DFT results

Calculations on the reaction Al-O + CH3OH → Al-OCH3 + H-O of one molecule with one Al-O bond in Al$_2$O$_3$ with an amorphous structure (at one 1.91 Å bond picked as typical, with the attacked Al bonded to 5 O, and the leaving O to 4 Al at angles of 91°, 92° and 156° to the bond, with the molecule beside it, before it reacts) with r2SCAN+rVV10 (remark: a learned potential made the glass; other bonds change too) yield a distance between the attacked Al and the leaving O of 1.85 Å, a distance between the attacked Al and the O of the molecule of 1.97 Å, a separation of the migrating hydrogen from the molecule-derived oxygen of 0.99 Å and an interatomic distance between the departing O and the migrating H of 3.03 Å.